Simulation summary

| compound | space group | system | method | remark | result |
|---|---|---|---|---|---|
| Ag2Mg | Cmcm, orthorhombic | (001)-oriented surface, 4.8 Å thin film | DFT (r2SCAN) | doubtful: the k-mesh, or the interpolation on it, may be too coarse | work function 4.01 eV |
| monoclinic Cu2GeS3 | Cc | (010) surface, 11.2 Å film | DFT (PBEsol) | - | surface energy 0.50 J/m2 |
| Pt4SeS7 | P3m1 | sheet, 1 layer | HSE03 | doubtful | ionization energy 6.74 eV |
| ZnSnO3 (zinc metastannate) | C2/m, monoclinic | - | rigid-ion Morse (force field) | - | shear modulus (Hill average) 55.35 GPa; Young's modulus (Hill average) 147.8 GPa |